First-principles data

[a learned potential, which relaxed it where DFT didn't] tetragonal AlGeMg4Ni2 (I4/mcm): volume, as a learned potential alone relaxes it = 17.11 Å³ per atom, formation energy, as a learned potential alone relaxes it = -0.228 eV per atom, energy above rivals, as a learned potential alone relaxes it = 125 meV per atom
[a learned potential, which relaxed it where DFT didn't] monoclinic HgO3Ti (C2/m): volume, as a learned potential alone relaxes it = 13.61 Å³ per atom, formation energy, as a learned potential alone relaxes it = -2.116 eV per atom, energy above rivals, as a learned potential alone relaxes it = 24 meV per atom
[a learned potential, which relaxed it where DFT didn't] tetragonal InPY3 (P4/mmm): volume, as a learned potential alone relaxes it = 26.62 Å³ per atom, formation energy, as a learned potential alone relaxes it = -0.908 eV per atom, energy above rivals, as a learned potential alone relaxes it = 113 meV per atom
[a learned potential, which relaxed it where DFT didn't] YZrSi (P4/nmm): volume, as a learned potential alone relaxes it = 22.40 Å³ per atom, formation energy, as a learned potential alone relaxes it = -0.706 eV per atom, energy above rivals, as a learned potential alone relaxes it = 47 meV per atom
[a learned potential, which relaxed it where DFT didn't] orthorhombic AgNaO2 (Pnma): volume, as a learned potential alone relaxes it = 12.67 Å³ per atom, formation energy, as a learned potential alone relaxes it = -0.709 eV per atom, energy above rivals, as a learned potential alone relaxes it = 34 meV per atom
[a learned potential, which relaxed it where DFT didn't] orthorhombic B4Hf3Ru (Pmmm): volume, as a learned potential alone relaxes it = 11.67 Å³ per atom, formation energy, as a learned potential alone relaxes it = -0.963 eV per atom, energy above rivals, as a learned potential alone relaxes it = 49 meV per atom
[the learned potential PET-MAD, at its own relaxed structure and not DFT's] Li3IrGe (R3m): volume, as a learned potential alone relaxes it = 14.01 Å³ per atom, formation energy, as a learned potential alone relaxes it = -0.412 eV per atom, energy above rivals, as a learned potential alone relaxes it = 4 meV per atom
[a learned potential, which relaxed it where DFT didn't] orthorhombic B2HfNb2 (Cmmm): volume, as a learned potential alone relaxes it = 13.41 Å³ per atom, formation energy, as a learned potential alone relaxes it = -0.614 eV per atom, energy above rivals, as a learned potential alone relaxes it = 67 meV per atom
[a learned potential, which relaxed it where DFT didn't] tetragonal Bi2Pb5Sr (I4/mmm): volume, as a learned potential alone relaxes it = 30.52 Å³ per atom, formation energy, as a learned potential alone relaxes it = -0.224 eV per atom, energy above rivals, as a learned potential alone relaxes it = 40 meV per atom
[a learned potential, which relaxed it where DFT didn't] monoclinic SiTeY (P2_1/m): volume, as a learned potential alone relaxes it = 24.27 Å³ per atom, formation energy, as a learned potential alone relaxes it = -0.927 eV per atom, energy above rivals, as a learned potential alone relaxes it = 214 meV per atom
[a learned potential, which relaxed it where DFT didn't] hexagonal Al3BTa2Zr3 (P6_3/mcm): volume, as a learned potential alone relaxes it = 17.33 Å³ per atom, formation energy, as a learned potential alone relaxes it = -0.489 eV per atom, energy above rivals, as a learned potential alone relaxes it = 53 meV per atom
[a learned potential, which relaxed it where DFT didn't] monoclinic NaNbO4Rb2 (P2_1): volume, as a learned potential alone relaxes it = 19.23 Å³ per atom, formation energy, as a learned potential alone relaxes it = -2.375 eV per atom, energy above rivals, as a learned potential alone relaxes it = 21 meV per atom
[a learned potential, which relaxed it where DFT didn't] cubic LiOsSnZr (F-43m): volume, as a learned potential alone relaxes it = 17.28 Å³ per atom, formation energy, as a learned potential alone relaxes it = -0.111 eV per atom, energy above rivals, as a learned potential alone relaxes it = 377 meV per atom
[the learned potential PET-MAD, at its own relaxed structure and not DFT's] trigonal PdSe4Ta2 (P-3m1): volume, as a learned potential alone relaxes it = 20.62 Å³ per atom, formation energy, as a learned potential alone relaxes it = -0.732 eV per atom, energy above rivals, as a learned potential alone relaxes it = 105 meV per atom
[a learned potential, which relaxed it where DFT didn't] tetragonal HLi2PdRh (P4/nmm): volume, as a learned potential alone relaxes it = 10.55 Å³ per atom, formation energy, as a learned potential alone relaxes it = -0.207 eV per atom, energy above rivals, as a learned potential alone relaxes it = 146 meV per atom
[a learned potential, which relaxed it where DFT didn't] Mg4Ni2ZnGe (I4/mcm): volume, as a learned potential alone relaxes it = 17.03 Å³ per atom, formation energy, as a learned potential alone relaxes it = -0.186 eV per atom, energy above rivals, as a learned potential alone relaxes it = 89 meV per atom
[a learned potential, which relaxed it where DFT didn't] orthorhombic Al2B2Os3 (Cmmm): volume, as a learned potential alone relaxes it = 11.27 Å³ per atom, formation energy, as a learned potential alone relaxes it = -0.166 eV per atom, energy above rivals, as a learned potential alone relaxes it = 199 meV per atom